RPBE run on tetragonal AsCu2 (P4/nmm) (remark: not checked against measurements) finished: resistivity–mean free path product for transport along a, constant-λ approximation = 9.85 ×10⁻¹⁶ Ω m², ρλ along the c axis at constant λ = 12.5 ×10⁻¹⁶ Ω m², ρλ averaged over directions at constant λ = 10.6 ×10⁻¹⁶ Ω m²